formula  system  functional  remark  energy of the deepest minimum found relative to the separated reactants [eV]  reaction energy from the most strongly bound state found to the separated products [eV]
CdF₂(111)  ligand transfer F* + SiHCl(CH3)2 → Cl* + SiHF(CH3)2, which hands Cl to a top Cd atom (originally bonded to 7 F), 1.50 nm² cell  r2SCAN+rVV10  not checked against measurements  -1.74  0.59
(11-20) surface of α-AlF₃  ligand transfer F* + B(CH3)3 → CH3* + BF(CH3)2, which hands CH3 to a top Al atom (originally bonded to 5 F), 1.39 nm² cell  r2SCAN+rVV10  not checked against measurements  -1.01  1.24